Computed values

At the r²SCAN+rVV10 level, a C atom (bonded to H and 2 C, and to Pt of the surface; one of 5 alike) of intact adsorbed aniline on bare Pt(111) (coverage 0.94 per nm²) shows a bond length C-H of 1.09 Å, a shortest bond length C-C of 1.47 Å, a longest bond length C-C of 1.48 Å, a bond length C-Pt (to the surface) of 2.14 Å and a height above the adsorbate-free surface's top heavy atom of 2.1 Å.
At the harmonic transition-state theory on r²SCAN+rVV10//rev-vdW-DF2 level, the reaction Mo(N(CH3)2)4* → Mo(N(CH3)2)3* + N(CH3)2* on Mo(110) precovered with 5.7 CH3 per nm² (periodic surface cell of 1.75 square nanometres) (remark: the same calculation in rev-vdW-DF2 missed its lab check on clean surfaces' barriers; any barrier to entering the layer is left out; may be too fast, as any rise to the separated fragments isn't counted) shows a log10 of the reaction probability per collision from the gas (300 °C, if the layer doesn't block it) of -7.7.
According to r²SCAN on r²SCAN+rVV10 geometries, a Ta atom (bonded to 5 Cl, and to F of the surface) of intact adsorbed TaCl5 on fluorinated (1̄11) face of monoclinic-phase HfO₂ carrying 18.3 fluorine atoms per square nanometer (adsorbate coverage of 0.76 per nm²) (remark: the surface is metastable, as it has a lower form; partly dissociated, with a bond stretched by over 18%; a bond of the surface opens) has a Bader charge of Ta (ground state) of 2.58 e, a Bader charge of Ta (with the core hole, counting its charge) of 2.32 e and an adsorbate's gain of Bader electrons with the core hole (which overstates the charge transfer) of 0.16.
At the LAK on r²SCAN geometries level, an O atom (bonded to 2 Ga at 1.77 to 1.79 Å) in Ga₂O₃ in the amorphous phase (melt-quench model no. 8, without defects) (remark: such values missed their lab check; a learned potential made the glass) shows a quadrupole coupling C_Q of ¹⁷O of -5.29 MHz.
At the RPBE//r²SCAN+rVV10 level, the etch step COF2(g) → COF (on 1 Al and 1 O) + F (on 1 Al), with the surface's O-Al parted (COF2 breaking its C-F bond) on bare amorphous Al2O3 (1.11 nm² cell) (remark: not checked against measurements; one patch of a glass that a learned potential made; the path starts from an adduct; the saddle covers only a later part of the step) shows an activation barrier (from the adsorbed state) of 0.02 eV and a transition-state energy (relative to the separated reactants) of -0.78 eV.
At the HISS level, a Si dangling bond (backed by three O) near the interface of SiO2 on Si(001) (model 3) (3.6 Å into the amorphous SiO2 from interface 2, total charge 0, reaction: Si-H + NH3 → Si-NH2 + H2) (remark: one path at one site in one model; an end point may not be fully relaxed; the products have a lower arrangement; not checked against measurements) shows a reverse barrier of 1.82 eV.
According to ωB97X-D3(BJ), gaseous W(CO)5(thf)⁺ (doublet, cation of: pentacarbonyl(tetrahydrofuran)tungsten) has a shortest W-C distance (center to ligand) of 2.048 Å, a longest W-C distance (center to ligand) of 2.100 Å, a W-O distance (center to ligand) of 2.162 Å, a smallest C-W-C angle of 85 degrees, a largest C-W-C angle of 179 degrees and a smallest C-W-O angle of 90 degrees.
At the HSE06-D3(BJ)//r²SCAN+rVV10 level, the etch step (*O)3SiF + HF(g) + NH3(g) → (*O)2SiF2 + *OH + NH3(g) (HF breaking the Si-O back bond, with NH3 as the proton's relay) on amorphous SiO2 with 4.1 F per nm² (at the Si that starts bonded to F at 1.56, O at 1.61, O at 1.62 and O at 1.64 Å, whose 1.64 Å bond breaks, 1.45 nm² cell) (remark: one edge is a state of the slab's back; one patch of a glass that a learned potential made; one site of one small amorphous model; the surface is metastable, as it has a lower form) shows a calculated gap of the thin slab with its surface states (before the step) of 7.63 eV, a highest occupied level of the slab (before the step, relative to vacuum) of -9.82 eV, a lowest unoccupied level of the slab (before the step, relative to vacuum) of -2.19 eV, a calculated gap of the thin slab with its surface states (after the step, with any gaseous product gone) of 7.66 eV, a highest occupied level of the slab (after the step, with any gaseous product gone, relative to vacuum) of -9.86 eV and a lowest unoccupied level of the slab (after the step, with any gaseous product gone, relative to vacuum) of -2.20 eV.
At the r²SCAN+rVV10 level, the etch step (*N)2(*NH)Zr(NH2) + HF(g) + H2O(g) → (*N)2(*NH)ZrF + H2O(g) + NH3(g) (HF replacing NH2, with H2O as the proton's relay; Zr in place of the reacting Si atom; the site also has a dative bond to *NH) on NH₂/NH-terminated β-Si₃N₄(0001) (6.0 NH₂/nm², 6.0 NH/nm²) (lateral cell size: 1.50 nm²) (remark: the saddle covers only a later part of the step; the saddle may be that of another motion; so low a frequency is only rough) shows a lower bound on the transition state's imaginary frequency of 66 cm-1.
At the rev-vdW-DF2 level, Al(C₂H₅)₃ adsorbed on (110)-oriented IrAl with Al/Ir termination after predeposition of 15.6 Ir atoms/nm² (periodic surface cell of 1.02 square nanometres) (remark: a bond is so stretched that an adsorbate may be little more than its pieces; an adsorbed state may be short-lived; it may split as it lands) shows a shortest bond from adsorbate Al to surface Ir of 2.47 Å, a shortest bond from adsorbate C to surface Ir of 2.13 Å, a longest C-C bond length within the adsorbate of 1.54 Å and a Al-C bond length within the adsorbate of 1.97 Å.
At the B3LYP-D4/C-PCM level, the second intermediate in the aqueous cleavage of the Zr-O bond of Zr(OSiH3)2(OH)-OSiH3 (a cluster model of a silicate of Zr) by H2O2 (keeping its O-O bond) (3 further explicit waters, etchant at 1 mol/L, a path on which the metal first binds the new group; at this point: with the bond whole and a new group other than water on the metal) shows a Zr-O distance (bond to the leaving group) of 2.034 Å.
At the r2SCAN level, La solute in Ti₂N (dititanium nitride) [P4₂/mnm] (Δμ_i ≤ 0 and vacancy E_f ≥ 0 as the only bounds on the rich limits, no limits from other compounds) (remark: this method missed its lab check; this route is in doubt) shows an equilibrium activation energy of diffusion by Ti vacancies, from its most stable site (Ti-rich) of 5.53 eV and an equilibrium activation energy of diffusion by Ti vacancies, from its most stable site (N-rich) of 3.33 eV.
At the HSE06 level, the P interstitial (Pᵢ) in GeSi₃ [P4̄m2] (alloy with an ordered atomic arrangement) (remark: a lower state may be missing; a charge may not be stable; unreliable, as a larger cell changes the relaxation energy greatly; this method missed its lab check on levels) shows a relaxation energy (hole capture at charge 0) of 0.53 eV and a mean phonon energy (hole capture at charge 0) of 20 meV.
At the r²SCAN ΔSCF on r²SCAN+rVV10 geometries level, a C atom (bonded to 3 H and Si; one of 3 alike) of intact adsorbed SiMe3(OMe) on clean C54-TiSi₂(001) (adsorbate coverage of 0.64 per nm²) (remark: not checked against measurements; the thin slab distorts; the surface is metastable, as it has a lower form; at best metastable, as a reacted form is lower; a bond of the surface opens) shows an initial-state part of the C 1s shift (relative to C bonded to 3 H and Si in gaseous SiMe3(OMe), after adding the adsorbate-free surface's work function) of 0.91 eV.
According to TASK on r²SCAN geometries, CdTe (F-43m) with N on 1.56% of the Te sites (2.3×10²⁰ cm⁻³) (periodic array of neutral dopants, at the undoped r2SCAN+rVV10 lattice, no spin-orbit coupling) (remark: not checked against measurements) has a shift on doping of the lowest level into which the conduction band edge splits of -0.148 eV, a spectral weight of the lowest level into which the conduction band edge splits of 85 %, a shift on doping of the second-lowest level into which the conduction band edge splits of 0.589 eV and a spectral weight of the second-lowest level into which the conduction band edge splits of 12 %.
At the rev-vdW-DF2 level, an ordered monolayer of the carboxylic acid C9H18O2 (R-COOH → RCOO* + H*, R = octyl, H* on a surface anion) on bare tetragonal SrTiO3(001), SrO-ended (4.95 molecules per nm², 3 per cell) (remark: this kind of calculation missed its lab check) shows a monolayer thickness (from the uncoated surface's top atom to the molecules', not counting H) of 11.3 Å.
At the r2SCAN level, a Ga atom (bonded to 5 O; 3.72 Å from the defect) at interstitial H (charge -1; as a hydroxyl; nearest metals Ga at 2.4 Å, Ga at 2.6 Å, Zn at 2.6 Å, Ga at 2.7 Å and Zn at 2.9 Å) in a-Ga-Zn-O (cation ratio Ga:Zn = 5:1) (remark: such values missed their lab check; a learned potential made the glass; metals trap two of the electrons; includes a lasting rearrangement of the glass) shows a quadrupole coupling C_Q of ⁷¹Ga of 21.6 MHz and a field-gradient asymmetry η of 0.33.
According to r²SCAN molecular dynamics, the recoil ejection of SiF from the surface of (100) silicon substrate, originally bare with buckled dimers in a p(2×2) pattern, that has taken up 5.1 × 10¹⁴ F atoms cm⁻² (SiF group with 3 Si–Si bonds to the solid and its Si at 1.51 Å below the outermost atom, launched as a whole along the outward normal, 1.18 nm² surface cell, T = 0 K) (remark: not checked against measurements) has an outward kinetic energy left to the SiF once it has escaped (estimated after a recoil of 8.243 eV) of 0.16 eV.
At the PBEsol on r²SCAN+rVV10 geometries level, a polar o-phase (Pca21) ZrO₂ (011) film with 8 layers of metal ions and vacuum on both sides (spontaneous polarization along c, positive termination takes up 1 NH₂⁻ and negative termination 1 H⁺, both per 38 Å²) (remark: not checked against measurements; the bare film is only metastable) shows an energy change from the bare film (per pair of charges put on the faces, taking up NH3, negative if favorable) of -1.808 eV.
According to PBEsol, the Ag Σ5 (310)[001] symmetric tilt grain boundary (fcc) (elongated normal to the grain boundary at 0 K with transverse dimensions constrained, 40-site bicrystal of least width 4.1 Å, boundaries separated by 13 Å, 450 eV plane-wave cutoff, strain based on the clean bicrystal's length, positive values tensile) (remark: not fully relaxed) has a normal stress (at 18% strain) of 7.0 GPa and a normal stress (at 21% strain) of 6.6 GPa.
At the PBEsol + Landauer transport level, ruthenium substituted on the Cu sublattice at the symmetric (112)[11̄0] tilt grain boundary in θ-CuAl₂ (1.21 solutes per nm² of boundary) (remark: the same calculation in r2SCAN missed its lab check on pure metals' clean boundaries; may include another fault beside the boundary; a lower structure may exist; may not be converged) shows a specific resistance added to the clean boundary's of 0.128 fΩ m², a specific resistance of 0.644 fΩ m², a mean electron reflection probability of 39.8 % and a Landauer conductance per area of 0.6186 ×10¹⁵ S/m².
At the LDA on r²SCAN+rVV10 geometries level, (0001)-oriented wurtzite AlN between short-circuited titanium-terminated TiN(111) electrodes (8 cation planes thick, rock-salt TiN strained to fit the film, abrupt single-domain model, with 1/3 N added for each outermost cation at its top interface, polarized away from the top interface) (remark: not checked against measurements) shows an out-of-plane electric field in the film (negative if it opposes the polarization) of -2.7 MV/cm.
At the ωB97M-V/SMD//B3LYP-D4 level, the third intermediate in the aqueous cleavage of the Si-Ge bond of SiH2(GeH3)-GeH3 (a cluster model of SiGe) by F⁻ (6 further explicit waters, etchant at 1 mol/L, associative path; at this point: with the bond broken and a new group on the center) shows an intrinsic atomic orbital charge on the central Si of 0.94 e and an intrinsic atomic orbital charge on the leaving Ge of -0.39 e.
According to r2SCAN, a single interstitial Rh atom in a-SrTiO₃ (q = 0, mean over supercells) (remark: not checked against measurements; a learned potential made the glass) has a barrier to migrate 10 Å from its lowest site of 1.45 eV.
At the ωB97X-D3(BJ) level, the gas-phase formation of TaBrI₄ and HBr from TaBr₂I₃ and HI by protonolysis shows an activation entropy at 298 K and 1 bar (from separated reactants, singlet path) of -148.0 J/(mol K) and a zero-point contribution to the activation enthalpy (from separated reactants, singlet path) of -3.5 kJ/mol.
According to PBEsol on r²SCAN geometries, In replacing Sc (InSc) in AlSc [Pm3̄m] (Δμ_i ≤ 0 and vacancy E_f ≥ 0 as the only bounds on the rich limits, no limits from other compounds) (remark: not checked against measurements) has a solution energy (Sc-rich, In from bulk In) of 1.26 eV and a solution energy (Al-rich, In from bulk In) of 0.32 eV.
According to HSE06 (partly with r²SCAN force constants) + T-matrix, Ag replacing Si (AgSi) in 4H-silicon carbide (polytype 4H, Si h-site, defect charge -1, spin 2S = 2) (remark: not checked against measurements; the defect's scattering is probably a little low; a charged defect's resonance can depend on the cell's size; leaves out scattering by the defect's spin or reorientation; rough, as its electronic state depends on the k-points; the force constants are rough) has a lowest resonant phonon-scattering frequency (sharp or broad, from the scattering phase shifts) of 3.2 THz.
At the optB88-vdW on rev-vdW-DF2 geometries level, an ordered monolayer of the amine C4H11N (R-NH2 → RNH2*, R = butyl) on bare Au(111) substrate (packing density 4.58 molecules/nm², 1 per supercell) (remark: this kind of calculation missed its lab check; such changes were mostly too negative; noisy by about 0.05 eV; without the herringbone reconstruction) shows a change in work function on coating of -2.69 eV.
At the PBEsol level, Pca2₁ HfO₂ with Ba on 6.25% and W on 6.25% of the cation sites (σ = 0, single SQS configuration, Hf₂₈Ba₂W₂O₆₄) (remark: not checked against measurements) shows a mean optical permittivity of 5.30.
According to r²SCAN ΔSCF, F replacing O paired with P replacing Si (FO–PSi) in HfSiO₄ (hafnium orthosilicate) [I4₁/amd] (charge 0, atom: Hf with 7 O at 2.10 to 2.26 Å and 1 F at 2.20 Å, 2.2 Å from the defect) (remark: such values missed their lab check, which had only other elements; the frozen core may make Hf's shifts 10 to 20% too large) has a core-level Hf 4f binding-energy shift (relative to the perfect crystal) of 0.10 eV, an initial-state part of the Hf 4f shift (relative to the perfect crystal) of 0.11 eV and a final-state (screening) part of the Hf 4f shift (relative to the perfect crystal) of -0.01 eV.
At the r²SCAN ΔSCF level, an O atom (neighbours Zn at 1.90 Å (which has 4 O), Zn at 1.93 Å (4 O), Zn at 1.97 Å (3 O), In at 2.22 Å (6 O); 3.11 Å from the defect) at interstitial H (charge -1; as H on metal; nearest metals Zn at 1.6 Å, In at 1.9 Å, Zn at 2.2 Å, Zn at 3.1 Å and In at 3.2 Å) in amorphous In-Zn oxide (In:Zn = 1:5) (remark: not checked against measurements; a learned potential made the glass; usually not the lowest form at this charge; includes a lasting rearrangement of the glass; without the cell's charged background, about 0.2 eV higher per unit of positive charge) shows a core-level O 1s binding-energy shift (relative to its element's mean in the defect-free film) of 0.22 eV.
According to HSE06 on r²SCAN geometries, the metal atom (of those within 4 Å) whose 1s level changes most at an O vacancy (charge +2) in amorphous InGaZnO4 (cooled at 3 K/ps) (remark: such values missed their lab check; a learned potential made the glass; some sites include a lasting rearrangement of the glass) has a size of the quadrupole coupling C_Q of ⁶⁷Zn (mean over 12 sites where that is Zn) of 37.5 MHz, a size of the quadrupole coupling C_Q of ⁶⁷Zn (lowest of 12 sites where that is Zn) of 20.3 MHz, a size of the quadrupole coupling C_Q of ⁶⁷Zn (highest of 12 sites where that is Zn) of 55.1 MHz, a scatter (1σ) of the size of the quadrupole coupling C_Q of ⁶⁷Zn (over 12 sites where that is Zn) of 12.9 MHz and a size of the quadrupole coupling C_Q of ⁶⁷Zn (mean over the 8 sites where it's bonded to 4 O) of 29.9 MHz.